First-principles data

According to HSEsol, delafossite LaCuO2 has a magnetic moment of 0.00 μB/atom.

According to vdW-DF-cx, Sb1 Sn1 Te3 Y2 (R3m) has a magnetic moment of 0.00 μB/atom.

According to r²SCAN, Sb5 Te4 (P-3m1) has a magnetic moment of 0.00 μB/atom.

At the r²SCAN level, N2 Os1 Tc3 (P63/mmc) shows a magnetic moment of 0.00 μB/atom.

At the r2SCANh level, Cs7 Ga4 Hf1 Lu3 O16 (P-4) shows a magnetic moment of 0.00 μB/atom.

According to r²SCAN, TmZnGa (P63mc) (remark: 4f moments left out) has a magnetic moment of 0.00 μB/atom.

At the GGA-PBEsol level, Al2 Co1 (Fm-3m) shows a magnetic moment of 0.00 μB/atom.

According to r²SCAN, Al16 Mg5 O3 (I4/mmm) has a magnetic moment of 0.00 μB/atom.

According to r²SCAN, S2 V1 (I4/m) has a magnetic moment of 0.33 μB/atom.

According to r²SCAN, Hg3 O12 Ta4 (R3m) has a magnetic moment of 0.00 μB/atom.

According to r²SCAN, Fe1 Mn1 Si3 (P-4c2) has a magnetic moment of 0.20 μB/atom.

At the r²SCAN level, SrZn2(AsO4)2 (P21/c) shows a magnetic moment of 0.00 μB/atom.

According to r2SCAN+rVV10, Mg2GeS4 (Pnma) has a magnetic moment of 0.00 μB/atom.

According to r²SCAN, Cu1 K1 O1 (Cmcm) has a magnetic moment of 0.00 μB/atom.

At the r2SCAN+rVV10 level, Br2 Cl1 I3 Nb1 Tl1 (Cc) shows a magnetic moment of 0.00 μB/atom.

According to r²SCAN, H3 Zr1 (R3m) has a magnetic moment of 0.00 μB/atom.